DFT results

According to r²SCAN, LaNi<sub>2</sub>P<sub>2</sub> (P4/nmm, no. 129) has a worst-axis resistivity scaling figure of merit ρ<sub>0</sub> × λ of 40.0 ×10⁻¹⁶ Ω m².